{"formula": "Ca4SbTe2Br", "sg": "Cccm", "xc": "DFT (r2SCAN)", "onset of the high-absorption region (α ≥ 10/μm) [eV]": 2.397, "reflectance at 589 nm [%]": 24.84, "refractive index at 589 nm": 2.974, "optical extinction coefficient at a wavelength of 589 nm": 0.190, "refractive index at 193 nm": 1.730, "optical extinction coefficient at a wavelength of 193 nm": 1.837}
{"formula": "Sb2SSe2", "sg": "C2/m", "xc": "r2SCAN+D3(BJ)", "onset of the high-absorption region (α ≥ 10/μm) [eV]": 1.234, "reflectance at 589 nm [%]": 54.99, "refractive index at 589 nm": 5.226, "optical extinction coefficient at a wavelength of 589 nm": 2.771, "refractive index at 193 nm": 0.983, "optical extinction coefficient at a wavelength of 193 nm": 1.604}
{"formula": "Sb4SiSe8", "sg": "F-43m", "xc": "DFT-PBEsol", "onset of the high-absorption region (α ≥ 10/μm) [eV]": 1.383, "reflectance at 589 nm [%]": 45.73, "refractive index at 589 nm": 4.878, "optical extinction coefficient at a wavelength of 589 nm": 1.186, "refractive index at 193 nm": 1.114, "optical extinction coefficient at a wavelength of 193 nm": 1.898}
{"formula": "Zr2TiPd3GeSi2", "sg": "Imm2", "xc": "DFT (r2SCAN)", "onset of the high-absorption region (α ≥ 10/μm) [eV]": 1.652, "reflectance at 589 nm [%]": 53.34, "refractive index at 589 nm": 5.400, "optical extinction coefficient at a wavelength of 589 nm": 2.309, "refractive index at 193 nm": 1.817, "optical extinction coefficient at a wavelength of 193 nm": 2.640}
{"formula": "LiAgAl2Sn2Se8", "sg": "Imm2", "xc": "DFT-PBEsol", "onset of the high-absorption region (α ≥ 10/μm) [eV]": 2.131, "reflectance at 589 nm [%]": 29.51, "refractive index at 589 nm": 3.309, "optical extinction coefficient at a wavelength of 589 nm": 0.459, "refractive index at 193 nm": 1.615, "optical extinction coefficient at a wavelength of 193 nm": 2.140}
{"formula": "Ra2NaAg3Si2S8", "sg": "P2", "xc": "hybrid DFT (HSE06)", "onset of the high-absorption region (α ≥ 10/μm) [eV]": 3.982, "reflectance at 589 nm [%]": 17.71, "refractive index at 589 nm": 2.453, "optical extinction coefficient at a wavelength of 589 nm": 0.000, "refractive index at 193 nm": 2.729, "optical extinction coefficient at a wavelength of 193 nm": 1.479}
{"formula": "CdSnO3", "sg": "R-3c", "xc": "hybrid DFT (HSE06)", "onset of the high-absorption region (α ≥ 10/μm) [eV]": 4.274, "reflectance at 589 nm [%]": 10.85, "refractive index at 589 nm": 1.982, "optical extinction coefficient at a wavelength of 589 nm": 0.000, "refractive index at 193 nm": 2.154, "optical extinction coefficient at a wavelength of 193 nm": 0.364}
{"formula": "LiNbO3-type magnesium metatitanate", "sg": "R3c", "observed": "MgTiO3 (geikielite (hexagonal), R-3): refractive index 2.19 (mean index)", "xc": "hybrid DFT (HSE06)", "onset of the high-absorption region (α ≥ 10/μm) [eV]": 5.325, "reflectance at 589 nm [%]": 12.15, "refractive index at 589 nm": 2.070, "optical extinction coefficient at a wavelength of 589 nm": 0.000, "refractive index at 193 nm": 2.713, "optical extinction coefficient at a wavelength of 193 nm": 1.388}
{"formula": "V2Se3SH2", "sg": "Pm", "xc": "HSE12", "onset of the high-absorption region (α ≥ 10/μm) [eV]": 2.650, "reflectance at 589 nm [%]": 37.05, "refractive index at 589 nm": 4.111, "optical extinction coefficient at a wavelength of 589 nm": 0.004, "refractive index at 193 nm": 1.429, "optical extinction coefficient at a wavelength of 193 nm": 2.628}
{"formula": "ordered ZnAl0.5In0.5NO", "sg": "Pc", "xc": "mBJ", "onset of the high-absorption region (α ≥ 10/μm) [eV]": 3.825, "reflectance at 589 nm [%]": 12.38, "refractive index at 589 nm": 2.086, "optical extinction coefficient at a wavelength of 589 nm": 0.001, "refractive index at 193 nm": 2.179, "optical extinction coefficient at a wavelength of 193 nm": 0.614}
{"formula": "Mn3WO6", "sg": "R-3", "xc": "DFT (r2SCAN)", "remark": "not the ground state", "onset of the high-absorption region (α ≥ 10/μm) [eV]": 1.513, "refractive index at 589 nm": 2.299, "refractive index at 193 nm": 2.107}
{"formula": "ordered Li2ZnSi0.5Ge0.5S4", "sg": "C2", "xc": "DFT-PBEsol", "onset of the high-absorption region (α ≥ 10/μm) [eV]": 3.340, "reflectance at 589 nm [%]": 18.57, "refractive index at 589 nm": 2.515, "optical extinction coefficient at a wavelength of 589 nm": 0.000, "refractive index at 193 nm": 2.347, "optical extinction coefficient at a wavelength of 193 nm": 1.604}
{"formula": "zirconium tungstate", "sg": "C2/m", "xc": "rSCAN", "onset of the high-absorption region (α ≥ 10/μm) [eV]": 3.837, "reflectance at 589 nm [%]": 12.85, "refractive index at 589 nm": 2.118, "optical extinction coefficient at a wavelength of 589 nm": 0.000, "refractive index at 193 nm": 1.944, "optical extinction coefficient at a wavelength of 193 nm": 0.895}
{"formula": "ordered CuIn0.5Al0.5S2", "sg": "Fmm2", "xc": "HLE16", "onset of the high-absorption region (α ≥ 10/μm) [eV]": 2.954, "reflectance at 589 nm [%]": 18.23, "refractive index at 589 nm": 2.484, "optical extinction coefficient at a wavelength of 589 nm": 0.114, "refractive index at 193 nm": 2.119, "optical extinction coefficient at a wavelength of 193 nm": 1.112}
{"formula": "SnPb5S3Te3", "sg": "Cm", "xc": "mBJ", "onset of the high-absorption region (α ≥ 10/μm) [eV]": 1.796, "reflectance at 589 nm [%]": 49.81, "refractive index at 589 nm": 5.443, "optical extinction coefficient at a wavelength of 589 nm": 1.367, "refractive index at 193 nm": 0.963, "optical extinction coefficient at a wavelength of 193 nm": 1.721}
{"formula": "ordered Cd2Zr0.5Ti0.5O4", "sg": "P2221", "xc": "DFT-PBEsol", "onset of the high-absorption region (α ≥ 10/μm) [eV]": 2.916, "reflectance at 589 nm [%]": 19.16, "refractive index at 589 nm": 2.557, "optical extinction coefficient at a wavelength of 589 nm": 0.015, "refractive index at 193 nm": 1.985, "optical extinction coefficient at a wavelength of 193 nm": 1.064}